Within r²SCAN, Al4GaW in No. 182 is found to have a density ρ of 6.62 g/cm³, an E_compound − E_competing phases of 33 meV per atom, a cohesive energy of the solid of 4.32 eV atom⁻¹ and a DOS(E_F) of 0.13 per eV per atom.